crystal  case  theory  remark  d(N–O) of the breaking bond [Å]  Mayer bond order of the breaking N–O bond  length of the forming Ir–O bond [Å]  Mayer bond order of the forming Ir-O bond
transition state of the gas-phase oxygen transfer Ir(Me-amd)(CO)2 + N2O → IrO(Me-amd)(CO)2 + N2  singlet path; Me-amd: N,N'-dimethylacetamidinate  ωB97X-D3(BJ)  spin-contaminated  1.57  0.67  2.11  0.60
the transition state of the gas-phase oxygen transfer IrCl(CO)2 + N2O → IrOCl(CO)2 + N2  singlet path  ωB97X-D3(BJ)  -  1.66  0.48  1.91  0.92